Simulation summary

| formula | case | method | remark | result |
|---|---|---|---|---|
| α-cristobalite SiO2(101) surface with 4.9 single silanol groups/nm² | reaction Mg-O-H* + Zr(NMe2)4 → Mg-O-Zr(NMe2)3* + HNMe2 (next cycle's ligand exchange; following O-H* + MgCp2 → O-Mg(C5H5)* + CpH and then O-Mg(C5H5)* + H2O → O-Mg(OH)* + CpH; the grafted Mg is bonded to two O and one OH of the surface), slab area 1.63 nm² per cell | r²SCAN+rVV10 | the starting surface has a lower form | zero-point correction to the activation barrier (from the adsorbed state) -0.09 eV; zero-point correction to the transition-state energy (relative to the separated reactants) -0.05 eV; zero-point correction to the reaction energy (from the separated reactants to the separated products) 0.05 eV |
| Ge(100)-(2×1) surface with every surface dimer terminated by one I per atom | etch step Cl2(g) → Cl (on a further I) + Cl (on the site's own Ge), with none of the surface's bonds parted, and I-I formed (the first reaction of Cl2 near the Ge-Ge dimer bond of (*Ge)2(*GeI)GeI), 1.28 nm^2 surface supercell | r²SCAN+rVV10 | - | zero-point correction to the activation barrier (from the adsorbed state) 0.00 eV; zero-point correction to the transition-state energy (relative to the separated reactants) 0.01 eV; zero-point correction to the adsorption energy before reaction 0.01 eV; zero-point correction to the reaction energy (from the separated reactants to the product) 0.01 eV |